Simulation summary

We ran DFT (LDA) on wurtzite AlN with 4.17% B on the cation sublattice (stress-free, one Al₄₆B₂N₄₈ SQS, homogeneous ferroelectric reversal along the path through the layered-hexagonal nonpolar reference) and found that its c-axis spontaneous polarization, half the polarization change on switching is 138.2 μC cm⁻².
We ran r2SCAN+rVV10 on an F atom (bonded to Si, and to Mg of the surface; one of 4 alike) of intact adsorbed SiF4 on bare MgO(100) (coverage 0.71 per nm²) and found that its r(F-Si) is 1.66 Å, its adsorbate–surface F–Mg bond length is 2.18 Å and its height above the topmost non-hydrogen atom of the adsorbate-free surface is 2.1 Å.
We ran DFT (r2SCAN) on an N dangling bond (backed by three Ga) near the interface of Al₂O₃ on Al₀.₂₅Ga₀.₇₅N(0001) (1.0 Å into the Al0.25Ga0.75N from interface 2, the N face, (000-1), of Al0.25Ga0.75N against Al2O3, total charge 0, reaction: N• + H2 → N-H + H) (remark: one path at one site in one model; a doubtful saddle; no saddle lies above both ends; the start was held apart, and is no minimum; not checked against measurements) and found that its Ea (forward) is 0.00 eV.
We ran optB88-vdW//rev-vdW-DF2 on Ti(NH₃)Cl* → Ti(NH₃)* + Cl* on N/Ti-terminated TiN(100) (remark: this method puts whole depositions too far uphill) and found that its ΔE of reaction with adsorbates at infinite separation is 1.15 eV.